Calculated properties

Within r2SCAN meta-GGA, Ge3As2P (C2/m, no. 12) is found to have a r2SCAN gap without SOC of 0.68 eV.
CuAuIn2Te4 (I-4, no. 82) was studied in r2SCAN meta-GGA, where its r2SCAN gap without SOC equals 0.11 eV.
Within r2SCAN meta-GGA, SrLaAgS3 (P21/m, no. 11) is found to have a r2SCAN gap without SOC of 1.80 eV.
CaInF5 (Immm) was studied in r2SCAN meta-GGA, where its r2SCAN gap without SOC equals 6.04 eV.